PET-OMat-S (machine-learned potential) gives Cu₂Au₂La (I4/mmm, no. 139) a formation energy from the elements of -0.4 eV/atom. PET-OMAD-S (machine-learned potential) gives VAu₃Te₄ (P-43m, no. 215) a formation energy from the elements of -0.1 eV/atom. HSE06 gives Nb2VS3 (R32) (remark: doubtful: it includes the strain energy of another functional's geometry) a formation energy from the elements of -1.0 eV/atom. r²SCAN+rVV10 predicts that Zr₂Si₃C₅ (I-4m2, no. 119) (remark: doubtful: it includes the strain energy of another functional's geometry) has a formation energy from the elements of -0.2 eV/atom. r²SCAN+SOC predicts that HfAuCuZn (F-43m) has a formation energy from the elements of -0.3 eV/atom. optPBE-vdW gives TiNbW2N4 (Pmm2) (remark: doubtful: it includes the strain energy of another functional's geometry) a formation energy from the elements of -0.9 eV/atom. PBEsol+SOC gives rock-salt HfC (Fm-3m) a formation energy from the elements of -1.0 eV/atom. Experiment gives it a formation enthalpy of -230.3 kJ/mol (B1, 298 K). PBEsol predicts that Pb₃HgS₂Te₂ (Cm, no. 8) has a formation energy from the elements of -0.3 eV/atom. HSE06 gives WNiSe₄ (P2/c, no. 13) (remark: doubtful: the reference from which the result counts may be unsound) a formation energy from the elements of -0.2 eV/atom. PBEsol gives In2Al3N5 (R3m) a formation energy from the elements of -0.8 eV/atom. MACE-MPA-0 (machine-learned potential) predicts that Mo₄Ti₃ (R3m, no. 160) has a formation energy from the elements of -0.1 eV/atom. PET-OMat-S (machine-learned potential) gives Zn3InSnSe2 (R-3m) a formation energy from the elements of -0.1 eV/atom. LDA predicts that TaNbC₂ (P4mm, no. 99) (remark: doubtful: it includes the strain energy of another functional's geometry) has a formation energy from the elements of -0.7 eV/atom. LDA predicts that MoW₂Si₂C₅ (P3m1, no. 156) (remark: doubtful: it includes the strain energy of another functional's geometry) has a formation energy from the elements of 0.3 eV/atom. LDA predicts that CuRh₂W (I4/mmm, no. 139) has a formation energy from the elements of -0.2 eV/atom. MACE-MPA-0 (machine-learned potential) gives Zn₈Hg (I4/mmm, no. 139) a formation energy from the elements of 0.1 eV/atom. r2SCAN predicts that CdZn3Se3Te (P3m1) has a formation energy from the elements of -0.7 eV/atom. r²SCAN+SOC predicts that In₄YSr (I-4m2, no. 119) has a formation energy from the elements of -0.5 eV/atom. PBEsol gives RhAgCs₂F₆ (Fm-3m, no. 225) a formation energy from the elements of -2.0 eV/atom. PBEsol predicts that Hg₂Cd₂SeTe₃ (P3m1, no. 156) has a formation energy from the elements of -0.3 eV/atom. LDA gives Sc₃BiS₂Te₄ (R3m, no. 160) (remark: doubtful: it includes the strain energy of another functional's geometry) a formation energy from the elements of -1.1 eV/atom. r2SCAN predicts that Pt₄Os (I4/m, no. 87) has a formation energy from the elements of 0.1 eV/atom. LDA gives Sn₂ZrS₂Se₄ (P3m1, no. 156) a formation energy from the elements of -0.8 eV/atom. r2SCAN predicts that chalcopyrite lithium aluminum ditelluride has a formation energy from the elements of -0.9 eV/atom. RPA@r²SCAN gives NbZrB₄ (Pmmm, no. 47) (1 + 1 superlattice) a formation energy from the elements of -0.9 eV/atom. r2SCAN gives Mo₃Ta (P4/mmm, no. 123) a formation energy from the elements of -0.1 eV/atom. r²SCAN+rVV10 predicts that AgCu₂Ru₃ (P3m1, no. 156) has a formation energy from the elements of 0.3 eV/atom. LDA predicts that Rh4IrPtCu6 (Cm) (remark: doubtful: it includes the strain energy of another functional's geometry) has a formation energy from the elements of 0.1 eV/atom. SevenNet-l3i5+D3(BJ) (machine-learned potential) predicts that TlCu₂BSe₄ (I-4, no. 82) has a formation energy from the elements of -0.1 eV/atom. RPA@r²SCAN predicts that Ir₂NbCd (P4/mmm, no. 123) has a formation energy from the elements of -0.3 eV/atom. AM05 predicts that MnFePt2 (I-4m2) has a formation energy from the elements of -0.2 eV/atom. MACE-MPA-0+D3(BJ) (machine-learned potential) predicts that Zn₂Cd₃Se₂Te₃ (R3m, no. 160) has a formation energy from the elements of -0.5 eV/atom.